Calculated properties

1. Ta2MoSe4Te2 in P3m1, No. 156: PET-OMat-S (machine-learned potential) (remark: doubtful: it includes the strain energy of another functional's geometry) formation energy -0.6 eV/atom
2. Y6As2Sb3Bi in C2/m: DFT (PBEsol) formation energy -1.3 eV/atom
3. Ni8Cd in I4/mmm, No. 139: DFT-LDA (remark: doubtful: it includes the strain energy of another functional's geometry) formation energy 0.1 eV/atom
4. Cr5AlSi4 in P4/mmm, No. 123: r2SCAN meta-GGA formation energy 0.0 eV/atom
5. TiNb3S4Se4 in P3m1, No. 156: r2SCAN meta-GGA (remark: doubtful: it includes the strain energy of another functional's geometry) formation energy -1.2 eV/atom
6. PbCd3S3Te in R3m, No. 160: DFT (PBEsol) formation energy -0.4 eV/atom
7. Cu6SbVTe8 in P-4m2, No. 115: r2SCAN meta-GGA formation energy -0.1 eV/atom
8. Mn4NO in I4_1md, No. 109: r2SCAN meta-GGA (remark: not the ground state; doubtful: it relaxed to a cell whose proportions differ from the given one's by over 8%) formation energy -0.7 eV/atom
9. Cs2HfO3 in Cmce, No. 64: r2SCAN meta-GGA formation energy -2.6 eV/atom
10. Na2NbVS4 in P-6m2, No. 187: WC (remark: doubtful: it includes the strain energy of another functional's geometry) formation energy -1.2 eV/atom
11. Mg2CdSn3O6 in Cm, No. 8: HSE06 hybrid DFT formation energy -1.7 eV/atom
12. ordered ScLaSb0.75As0.25 in Amm2, No. 38: DFT (PBEsol) formation energy -0.8 eV/atom
13. RbAsH4 in C2, No. 5: DFT-LDA (remark: doubtful: it includes the strain energy of another functional's geometry) formation energy 0.0 eV/atom
14. LaV2Si2C in P4/mmm: vdW-DF2 formation energy -0.5 eV/atom
15. Ge3S5Te in P3m1, No. 156: r2SCAN+D3(BJ) formation energy -0.2 eV/atom
16. Ru2Co2Ni5 in C2/m: DFT (PBEsol) formation energy 0.1 eV/atom
17. manganese ditelluride (MnTe2) in Fd-3m, No. 227: r2SCAN meta-GGA (remark: doubtful: it includes the strain energy of another functional's geometry) formation energy -0.4 eV/atom; vs experiment: MnTe2 (Pa-3): formation enthalpy -0.4339 eV/atom
18. Bi2Sb2Se3Te3 in R3m, R3m order with 0% unlike pairs: PET-OMat-S (machine-learned potential) (remark: doubtful: it includes the strain energy of another functional's geometry) formation energy -0.2 eV/atom
19. Pt2CoNiGe2 in P-4m2: vdW-DF-C09 (remark: doubtful: it includes the strain energy of another functional's geometry) formation energy -0.3 eV/atom
20. Co3Pd in P-6m2, No. 187: SevenNet-0 (machine-learned potential) formation energy 0.1 eV/atom
21. ScTiRu in Pmmm, No. 47: DFT (PBEsol) formation energy -0.4 eV/atom
22. W2TiO6 in P-6m2, No. 187: DFT-LDA (remark: doubtful: it includes the strain energy of another functional's geometry) formation energy -2.5 eV/atom
23. Co8NiAg in P3m1, No. 156: r2SCAN meta-GGA (remark: doubtful: it includes the strain energy of another functional's geometry) formation energy 0.1 eV/atom
24. SbInO3 in Pnma, No. 62: vdW-DF-cx (remark: doubtful: it includes the strain energy of another functional's geometry) formation energy -1.5 eV/atom
25. Rh2Cu7 in P-31m, No. 162: r2SCAN+rVV10 formation energy 0.0 eV/atom
26. ordered CoGe1.5Si0.5 in Aem2, No. 39: r2SCAN meta-GGA formation energy -0.1 eV/atom
27. BaPd2 in P6/mmm, No. 191: PET-OMAD-S (machine-learned potential) formation energy -0.4 eV/atom
28. Ti2PtSiGe in I4/m, No. 87: HSE06 hybrid DFT (remark: doubtful: it includes the strain energy of another functional's geometry) formation energy -0.9 eV/atom
29. LiSb3O4F2 in Amm2, No. 38: PBEsol+D3(BJ) (remark: doubtful: it includes the strain energy of another functional's geometry) formation energy -1.7 eV/atom
30. Tl3SbF6 in R3, No. 146: MS-PBEl (remark: doubtful: it includes the strain energy of another functional's geometry) formation energy -1.9 eV/atom
31. K2SCl4Br2 in I4/mmm, No. 139: PET-OMat-S (machine-learned potential) formation energy -1.1 eV/atom
32. HfTi2Mo2N5 in R3m, No. 160: SCAN+rVV10 (remark: doubtful: it includes the strain energy of another functional's geometry) formation energy -1.3 eV/atom